Calculated properties

rVV10 gives a lead-on-tin substitution (Pb_Sn) in SnSb2Te4 (space group R-3m, #166) (1 in 4) a substitution energy of -0.12 eV.
BEEF-vdW gives B substituting for Al in YAlO3 (space group Pnma) (1 in 8) (remark: doubtful: it includes the strain energy of another functional's geometry) a substitution energy of 3.40 eV.
r2SCAN+D3(BJ) gives a tellurium-on-selenium substitution (Te_Se) (site 2 of 5) in Ti2Sn3Se10 (space group P-1, #2) (1 in 20) a substitution energy of 0.52 eV.
DFT-HSE06 predicts that a chlorine-on-carbon substitution (Cl_C) (site 1 of 4) in ordered Hf2.5Zr0.5C2N (space group P3m1, #156) (1 in 16) has a substitution energy of 3.53 eV.
DFT (LDA) gives a vanadium-on-manganese substitution in MoMnFeAl (space group P4mm, #99) (1 in 8) (remark: doubtful: it includes the strain energy of another functional's geometry) a substitution energy of 0.45 eV.
rMS-RPBEl gives Mo substituting for Nb in BiNbO4 (space group C2/c) (1 in 4) (remark: doubtful: it includes the strain energy of another functional's geometry) a substitution energy of 3.14 eV.
DFT-PBEsol predicts that a silicon-on-gallium substitution (Si_Ga) in ordered Ga0.25Al0.75As0.5Sb0.5 (space group P-4m2, #115) (1 in 4) has a substitution energy of 1.31 eV.
PET-OMAD-S (machine-learned potential) predicts that Na substituting for Ca in Ca6Sn2NS (space group Fm-3m) (1 in 18) has a substitution energy of 1.74 eV.
DFT-r2SCAN predicts that a rhodium-on-cobalt substitution (Rh_Co) in MgLa2CoO6 (space group R-3, #148) (1 in 4) has a substitution energy of 1.03 eV.
r2SCAN+D3(BJ)-ATM predicts that a tantalum-on-hafnium substitution (Ta_Hf) in Mg2Hf2Pt3 (space group R-3m, #166) (1 in 8) has a substitution energy of 1.60 eV.
DFT-PBEsol predicts that P substituting for Si (site 2 of 2) in AuSiAs (space group P1) (1 in 12) has a substitution energy of 0.19 eV.
HSE06+D3(BJ) predicts that a cadmium-on-selenium substitution (Cd_Se) (site 2 of 2) in GaSe (space group P-6m2, #187) (1 in 16) (remark: doubtful) has a substitution energy of 3.48 eV.
DFT-HSE06 predicts that P substituting for Ge (site 4 of 5) in Ge5Si3C6 (space group Cm) (1 in 15) (remark: doubtful: it includes the strain energy of another functional's geometry) has a substitution energy of 0.54 eV.
GAM gives Bi substituting for As (site 1 of 2) in La5As4S (space group Fmmm) (1 in 12) a substitution energy of 1.47 eV.
SevenNet-0 (machine-learned potential) predicts that N substituting for As in Ga4PAs2Sb (space group P-4m2) (1 in 8) has a substitution energy of 1.50 eV.
DFT-r2SCAN gives a sulfur-on-oxygen substitution (S_O) (site 3 of 3) in Y3BiO3 (space group P-1, #2) (1 in 12) (remark: doubtful) a substitution energy of 2.68 eV.
MACE-MPA-0 (machine-learned potential) gives a bismuth-on-yttrium substitution (Bi_Y) (site 1 of 2) in Y6SiS5 (space group C2/m, #12) (1 in 18) a substitution energy of 3.66 eV.
PET-OMat-S (machine-learned potential) predicts that a zinc-on-palladium substitution (Zn_Pd) in La6Rh4Pd (space group I-42m, #121) (1 in 4) has a substitution energy of 1.00 eV.
MACE-MPA-0 (machine-learned potential) gives an antimony-on-sulfur substitution (Sb_S) (site 1 of 2) in 4Hb-TaS2 (1 in 24) (remark: doubtful: it includes the strain energy of another functional's geometry) a substitution energy of 1.87 eV.
r2SCAN+D3(BJ) predicts that a zinc-on-aluminum substitution (Zn_Al) (site 2 of 4) in ordered AlTe0.5Se0.5 (space group P3m1, #156) (1 in 16) (remark: doubtful) has a substitution energy of 0.72 eV.
r2SCAN+rVV10 predicts that a lead-on-magnesium substitution (Pb_Mg) (4-fold site) in Mg9Si5 (space group P6_3/m, #176) (1 in 18) has a substitution energy of 1.57 eV.
DFT-PBEsol gives Mn substituting for Co in RuCoCu2 (space group P4/mmm) (1 in 9) a substitution energy of -0.29 eV.
OFR2 gives an antimony-on-germanium substitution (Sb_Ge) (site 2 of 3) in Ge5Te6 (space group C2/m, #12) (1 in 15) (remark: doubtful: it includes the strain energy of another functional's geometry) a substitution energy of -0.13 eV.
DFT-PBEsol gives Ga substituting for Hf (4-fold site) in Hf3Si2 (space group P4/mbm) (1 in 18) a substitution energy of 1.31 eV.